{"compound": "Lu4NiGa12", "space_group": "Im-3m", "system": "r2SCAN-relaxed structure", "method": "r2SCAN + SOC", "⟨v_F⟩ [×10⁵ m/s]": 6.75}
{"compound": "gaseous IrI4⁺", "system": "singlet, cation of: iridium tetraiodide", "method": "ωB97X-D3(BJ)", "distance between the central Ir atom and a coordinating I atom [Å]": 2.445, "smallest I–Ir–I bond angle [degrees]": 109, "∠(I–Ir–I)_max [degrees]": 110}
{"compound": "gaseous WF5(OH)", "system": "name: pentafluoro(hydroxo)tungsten", "method": "ωB97X-D3(BJ)", "Hirshfeld partial charge on tungsten [e]": 0.96, "charge on each fluorine atom by Hirshfeld partitioning [e]": -0.18, "sum of Hirshfeld atomic charges over the OH ligand [e]": -0.03}
{"compound": "clean Si0.5Ge0.5(001)-2×1", "system": "band of the antisymmetric Si-H stretch of SiH3 bonded to Si (one mode per cell) at the reacting site after the step SiH4(g) → SiH3* + H* (at the two atoms of one dimer (bare Si and bare Si)), lateral cell size 2.5 nm²", "method": "r2SCAN+rVV10", "remark": "the product may have lower forms", "d_avg of the bonds involved in the stretching mode [Å]": 1.485, "longitudinal interatomic force constant (Cartesian IFC) of the bond [eV/Å²]": 16.7}
{"compound": "AlN (wurtzite), Mg content 4.17% and Sn content 4.17% of cation sites", "system": "unstressed, disorder represented by a single Al44Mg2Sn2N48 quasirandom cell", "method": "DFT (PBEsol)", "v_L along c at constant D [km/s]": 10.26}
{"compound": "4-atom Al cluster on the Pt(111) surface", "system": "unreacted with the surface", "method": "RPBE", "remark": "the same calculation in r2SCAN+rVV10 missed its lab check; a larger cell may hold a lower, longer shape; rests on an intact structure that is metastable against reacting with the surface", "energy of the heaped or upright form less the flat-lying form [eV]": 1.32}
{"compound": "Al(N(CH3)2)2Cp adsorbed on the Al/Ir-terminated IrAl(110) surface", "method": "RPBE//rev-vdW-DF2", "remark": "the same calculation in rev-vdW-DF2 missed its lab check on binding energies", "ΔG of adsorption at 200 °C and a pressure of 10 Pa, harmonic adsorbate model [eV]": 0.42, "ΔG of adsorption at 300 °C and a pressure of 10 Pa, harmonic adsorbate model [eV]": 0.78, "ΔG of adsorption at 400 °C and a pressure of 10 Pa, harmonic adsorbate model [eV]": 1.13}
{"compound": "6-atom tantalum cluster supported on monolayer HfS2 in the 1T phase", "system": "lowest total energy among the structures sampled, no cluster-surface reaction", "method": "r2SCAN+rVV10", "remark": "this method missed its lab check; rests on an intact structure that is metastable against reacting with the surface", "energy per atom to break the cluster up completely into isolated adatoms on the surface [eV]": 0.82, "energy per atom relative to the bulk metal [eV]": 2.31, "binding energy per atom relative to free atoms (positive = bound) [eV]": 6.00, "energy required to break up into separate 4- and 2-atom clusters on the surface [eV]": 3.90}
{"compound": "amorphous 2:1:1 indium-gallium-zinc oxide", "system": "11 O atoms (those within 4 Å of the defect) at an O vacancy (charge +2; the missing O was bonded to 3 In; nearest metals In at 2.2 Å, In at 2.5 Å, Ga at 2.7 Å, Zn at 2.7 Å and Zn at 2.8 Å)", "method": "DFT (r2SCAN)", "remark": "not checked against measurements; a learned potential made the glass; includes a lasting rearrangement of the glass; without the cell's charged background, about 0.2 eV higher per unit of positive charge", "mean initial-state O 1s core-level shift (CLS) in binding energy vs. the same atoms without the defect [eV]": 0.30}
{"compound": "AlMe2Cl adsorbed on GaAs(100)-(2×2), ending in As dimers with one H each", "system": "non-dissociative adsorption, θ = 0.78 nm⁻²", "method": "ωB97M-V//r2SCAN+rVV10", "remark": "not checked against measurements; counts from the monomer, though the vapour can be largely dimers", "adsorption energy, defined as E(adsorbate/surface) − E(surface) − E(free adsorbate) [eV]": -1.20}
{"compound": "dried non-crystalline SiO2 with strained, surface-exposed Si and free OH at an areal density of 1.4 nm⁻²", "system": "C atom (in C3H9Si; bonded to 3 H and Si; one of 3 alike) of reacted SiHMe3 (split into C3H9Si (on O) and H (on Si)), adsorbed at an areal density of 0.69/nm²", "method": "r2SCAN ΔSCF on r2SCAN+rVV10 geometries", "remark": "not checked against measurements; one small patch, and a learned potential made the glass; the surface is metastable, as it has a lower form; other products may be lower", "core-level C 1s binding-energy shift (relative to C bonded to 3 H and Si in gaseous SiHMe3) [eV]": -0.28, "initial-state part of the C 1s shift (relative to C bonded to 3 H and Si in gaseous SiHMe3) [eV]": 0.58, "final-state (screening) part of the C 1s shift (relative to C bonded to 3 H and Si in gaseous SiHMe3) [eV]": -0.86}
{"compound": "β-Si3N4", "system": "Os dopant on a Si site (Os_Si), total magnetic moment 1 μB for q = -1 and 0 μB for q = -2, metastable configuration at q = -1", "method": "HISS", "remark": "one charge is never the lowest (negative U); the spin is unsure; from an extrapolated curve; such barriers missed their lab check, and real ones can be far lower", "E_b,p (classical, CC diagram, q = -2 before capture) [eV]": 0.90}
{"compound": "a-HfO2 with a surface OH coverage of 6.7 per nm²", "system": "reaction O-[C4H12NSi]* + Hf(NEtMe)4 → O-Hf(NEtMe)3* + [C4H12NSi]NEtMe (Hf(NEtMe)4 = tetrakis(ethylmethylamido)hafnium) at a full inhibitor layer of bis(dimethylamino)dimethylsilane (bound by SiMe2(NMe2)2 + H* → SiC4H12N* + C2H7N; 1.7 per nm²), less one molecule per cell,, lateral cell area: 1.19 nm²", "method": "rev-vdW-DF2//r2SCAN+rVV10", "remark": "not checked against measurements; crowded by its periodic images; from a constrained structure, not a true saddle; one patch of a glass that a learned potential made", "activation energy from the adsorbed state [eV]": 1.34}
{"compound": "gaseous EtSH", "system": "name: ethanethiol", "method": "ωB97M-V without VV10//ωB97X-D3(BJ)", "magnitude of the dipole moment [D]": 1.61}
{"compound": "otherwise hydrogen-terminated Si(001)-2×1 surface", "system": "reaction GeH3Cl(g) → GeH3* + Cl* (dissociative adsorption) at the two atoms of one dimer (bare Si and bare Si), periodic cell with a 2.36 nm² cross section", "method": "r2SCAN+rVV10", "remark": "not checked against measurements", "reactant E_ad (negative for exothermic adsorption) [eV]": -0.55, "ΔE from reactants at infinite separation to product [eV]": -2.87}
{"compound": "Rh2Si", "space_group": "Pnma", "system": "(111) surface, outer planes as cut: Rh/Rh/Rh/Rh at depths of 0.0/0.2/0.3/0.5 Å, axes: 5.5 × 3.9 × 7.4 Å", "method": "optB88-vdW//rev-vdW-DF2", "remark": "not checked against measurements", "work function Φ [eV]": 4.87}
{"compound": "NH adsorbed on the Si-terminated TaSi2(10-12) surface", "method": "rev-vdW-DF2", "remark": "the surface itself rearranges", "net QTAIM charge on the adsorbate [e]": -1.27, "Δφ on adsorption at 1.53 nm² per adsorbate [eV]": -0.16, "highest harmonic vibrational frequency of the adsorbate [cm-1]": 3391}
{"compound": "gas-phase dissociation Mo(O)MeCl⁻ → Mo(O)Me⁻ + Cl", "method": "ωB97M-V//ωB97X-D3(BJ)", "remark": "not checked against measurements; a ground state's spin is unsure", "dissociation energy (T = 0 K) [eV]": 5.23}
{"compound": "bond scission of adsorbed CH2CH(CH2)O that gives CH2CH(CH)O* and H* on iridium (111)", "method": "RPBE//rev-vdW-DF2", "forward barrier E_a,fwd, referenced to the adsorbed reactant [eV]": 0.91}
{"compound": "silicon–hydrogen bond cleavage by the OH⁻ ion in water for silicon modeled as a Si(SiH3)2(OH)-H cluster", "system": "microsolvated by 3 extra waters, 1 mol/L etchant, associative route", "method": "ωB97M-V/SMD//B3LYP-D4", "remark": "this method missed its lab check", "gas-phase electronic energy term in the Gibbs free energy barrier ΔG‡ at 25 °C [kJ mol⁻¹]": 29.7, "continuum solvation component of the Gibbs free energy barrier at 25 °C [kJ mol⁻¹]": 8.5, "vibrational zero-point term in the activation Gibbs energy at T = 25 °C [kJ mol⁻¹]": 3.6, "thermal enthalpy component of the free energy barrier at 25 °C [kJ mol⁻¹]": -6.2, "−TΔ‡S (25 °C) [kJ mol⁻¹]": 16.4}
{"compound": "Si at the Al Σ3 (112)[1-10] symmetric tilt GB (fcc)", "system": "X_Al substitutional at the GB, distance to GB plane 1.1 Å, one X atom per 0.78 nm²", "method": "DFT (r2SCAN)", "remark": "this method missed its lab check", "segregation energy ΔE_seg from a bulk Al substitutional site (negative if bound) [eV]": -0.06}
{"compound": "TiN(100) (clean surface)", "system": "F atom (bonded to Ti of the surface; one of 3 alike) of reacted NF3 (split into N (on N and Ti) and 3 × F (on Ti)), adsorbed at an areal density of 0.86/nm²", "method": "RPBE ΔSCF on r2SCAN+rVV10 geometries", "remark": "not checked against measurements; other products may be lower", "F 1s core-electron binding energy shift (ΔCEBE) relative to F bound to N in an isolated NF3 molecule once the adsorbate-free substrate's work function is added [eV]": -8.07}
{"compound": "CO adsorbed on C-precovered Rh(111) with 4.0 C atoms per nm²", "system": "simulation cell of 1.01 nm² in the surface plane", "method": "RPBE//rev-vdW-DF2", "remark": "the same calculation in rev-vdW-DF2 missed its lab check on clean surfaces", "energy of adsorption (negative = exothermic) [eV]": -1.42, "ΔΔE_ads vs. clean surface (positive = weaker binding) [eV]": 0.17}
{"compound": "single W adatom on a pseudomorphic Au monolayer on W(110)", "method": "transition-state theory on PBEsol with r2SCAN+rVV10's prefactor", "remark": "not checked against measurements; the adatom is metastable, as it's lower once it enters or rearranges the surface; functionals disagree on its spin; the added element's arrangement is assumed", "site-to-site jump frequency per path along the easiest direction at 25 °C [s⁻¹]": 6.2, "site-to-site jump frequency per path along the easiest direction at 100 °C [s⁻¹]": 1300, "site-to-site jump frequency per path along the easiest direction at 250 °C [s⁻¹]": 580000, "site-to-site jump frequency per path along the easiest direction at 400 °C [s⁻¹]": 1.7e+07}